{"compound": "hydroxyl-covered m-HfO₂(1̄11) with terminal OH at 2.3/nm², bridging OH at 2.3/nm² and H₂O at 2.3/nm²", "system": "Hf atom (in C6H19HfN3; bonded to 3 N, and to 3 O of the surface) of reacted Hf(NMe2)4 (split into C6H19HfN3 (with H from the slab, on Hf and O) and C2H7N (with H from the slab, with no bond to the surface)), areal coverage of 0.76 per square nanometer", "method": "PBEsol ΔSCF on r2SCAN+rVV10 geometries", "remark": "its lab check passed, but had no case like this; other products may be lower; less sure for a transition metal in a compound", "ΔBE(Hf 4f7/2) vs. the substrate peak [eV]": -0.08}